Within r2SCAN+rVV10, the etch step (*O)2SiF2 + HCl(g) → (*O)SiClF2 + *OH (HCl breaking the Si-O back bond; once the site has reacted with 1 HF) on α-quartz SiO2(10-10) surface with 7.6 vicinal Si-OH groups per nm² (1.31 nm² cell) is found to have an out-of-plane dipole change per cell with the reaction products still adsorbed (relative to the surface before reaction, positive outwards) of -0.19 e Å.
Within r2SCAN+rVV10, the etch step (*Ge)2(*GeH)Ge(OH) + H2O(g) → (*Ge)(*GeH)Ge(OH)2 + *GeH (H2O breaking the Ge-Ge back bond) on Ge(100)-(2×1) surface with one OH and one H per dimer (all OH on the same side of the dimer row) (at the Ge that starts bonded to O at 1.80, Ge at 2.44, Ge at 2.45 and Ge at 2.52 Å, whose 2.45 Å bond breaks, 1.28 nm² cell) is found to have an outward dipole moment of the cell at the TS relative to the unreacted surface of 0.17 e Å, a Hirshfeld charge on the reacting O atom at the transition state of -0.21 e, a Hirshfeld charge on the reacting H atom at the transition state of 0.02 e and an out-of-plane dipole change per cell with the reaction products still adsorbed (relative to the surface before reaction, positive outwards) of -0.03 e Å.